| Compound | Space group | Theory | Result |
|---|---|---|---|
| V2PTe2 | R-3m | r2SCAN+rVV10 | exfoliation energy per unit area 22.1 meV/Å^2; energy of exfoliation 49 meV atom⁻¹; exfoliation energy from a more stable stacking 23.2 meV/Å^2; monolayer DOS at E_F 0.42 per eV per atom; monolayer work function 5.19 eV |
| 6H-Ba3YIr2O9 | - | DFT (r2SCAN) | ΔH_f -2.37 eV per atom |